Computed values

Pb5S4Se [I4/m], (100) surface, 9.4 Å film | DFT (PBEsol) | conduction band minimum below the vacuum level 3.59 eV
monoclinic Fe2Co2Al7(010) slab [C2/m], thickness t = 11.1 Å | hybrid DFT (HSE06) | density of states within about 0.2 eV of the Fermi energy 0.169 states/eV per atom | spin polarization near the Fermi level 23.86 % | maximum spin magnetic moment on a single atom 2.558 μB
tetragonal ordered W0.6Mo0.4Si2 [I4/mmm], substitutional arsenic impurity at the silicon site (site 3 of 5), doped with 10% arsenic | LDA (VWN) | density of states within about 0.4 eV of the Fermi energy 0.203 states/eV per atom
Fe11Si5 [Pm-3m], Mo substituting for Fe (next to 3 Fe and 5 Si), 1 in 22 | DFT (r2SCAN) (remark: doubtful) | a 5.636 angstrom | average distance from the dopant site to its 8 nearest neighbors 2.520 angstrom | volumetric strain based on volume per atom 5.477 %
tetragonal magnesium acetylide (MgC2) [P4_2/mnm], substitutional ruthenium impurity at the magnesium site, substituted fraction x = 1/16 | hybrid DFT (HSE06) | a 3.910 angstrom | unit-cell parameter c 4.894 angstrom | average distance from the dopant site to its 2 nearest neighbors 2.044 angstrom | volumetric strain based on volume per atom -1.992 %
monoclinic Ga5Al2As5Sb2 [Cm], neutral antimony-site vacancy (next to 3 Al and 1 Ga), pure-element reservoirs, 42-atom supercell | DFT-LDA (remark: doubtful: it includes the strain energy of another functional's geometry) | formation energy E_f 2.81 eV
orthorhombic AIS(100) slab, thickness t = 14.0 Å | DFT (PBEsol) | VBM depth below vacuum 5.70 eV
hexagonal Zr2Cr3Si [P6_3/mmc], neutral zirconium-site vacancy, 36-atom supercell | DFT (r2SCAN) | density of states within about 0.4 eV of the Fermi energy 0.864 states/eV per atom
trigonal Zr2S(11-20) slab [P-3m1], thickness t = 7.0 Å | r2SCAN+SOC | calculated band gap 0.00 eV
spinel GeCu2O4 [I41/amd], Zn substituting for Cu, 1 in 8 | hybrid DFT (HSE06) (remark: not the ground state; doubtful: two programs disagree under PBEsol) | total spin moment per cell 7 μB
hexagonal Sc2S [P6_3mc], substitutional selenium impurity at the sulfur site, substituted fraction x = 1/8 | WC (remark: doubtful: it includes the strain energy of another functional's geometry) | ΔE_sub 1.13 eV
orthorhombic Mo2VSnS8 [Imm2] | HSE06+D3(BJ) | calculated band gap 0.00 eV
orthorhombic K2AuAgO4 [Amm2], neutral gold-site vacancy, 32-atom supercell | hybrid DFT (HSE06) | calculated largest spacing between adjacent energy levels near the Fermi level 1.004 eV | calculated highest occupied to lowest unoccupied eigenvalue gap 1.004 eV | total spin moment per cell 3 μB | maximum spin magnetic moment on a single atom 0.848 μB
tetragonal FeCo8(100) slab [I4/mmm], thickness t = 7.4 Å | hybrid DFT (HSE06) | calculated band gap 0.00 eV
rhombohedral ordered In0.2Ga0.2Al0.6Sb(11-20) slab [R3m], thickness t = 8.8 Å | HISS | conduction band minimum below the vacuum level 3.87 eV
Heusler Rh2CuSn(110) slab, thickness t = 8.7 Å | DFT (PBEsol) | density of states within about 0.2 eV of the Fermi energy 0.769 states/eV per atom
cubic perovskite potassium vanadium trifluoride, substitutional strontium impurity at the potassium site, substituted fraction x = 1/8 | TM (remark: not the ground state; doubtful: the moment doesn't fit the electron count, so bands are partly filled on this k-mesh) | total spin moment per cell 24.48 μB | maximum spin magnetic moment on a single atom 2.673 μB
MgNi6In5 [C2/m] | DFT (PBEsol) | wavenumber of the lowest-lying optical phonon at the Brillouin zone centre (negative if imaginary) 45.08 1/cm
trigonal VMoC(11-20) slab [P3m1], thickness t = 5.9 Å | DFT (PBEsol) | γ_surf 3.71 J m-2
tetragonal V3S2 [I4/mmm] | rVV10 | elastic modulus C33 66.80 GPa | elastic modulus C44 15.57 GPa | VRH Poisson's ratio 0.247
TaPd9InGa [I4/mmm] | BEEF-vdW (remark: doubtful: it includes the strain energy of another functional's geometry) | enthalpy of mixing ΔH_mix from the I4/mmm end members TaPd9Ga2 and TaPd9In2 2.824 meV/atom
tetragonal Ti2NbRh3 [P4/mmm] | HSEsol+SOC | density of states within about 0.2 eV of the Fermi energy 0.755 states/eV per atom
trigonal ordered Sn0.25Ge0.3125Si0.4375 [P3m1], neutral germanium-site vacancy (site 5 of 5), 48-atom supercell | r2SCAN+rVV10 (remark: doubtful: the moment doesn't fit the electron count, so bands are partly filled on this k-mesh) | total spin moment per cell 0.889 μB | maximum spin magnetic moment on a single atom 0.193 μB
orthorhombic VPtGa [Cmcm], neutral platinum-site vacancy, pure-element reservoirs, 24-atom supercell | PET-OMat-S (machine-learned potential) | formation energy E_f 1.80 eV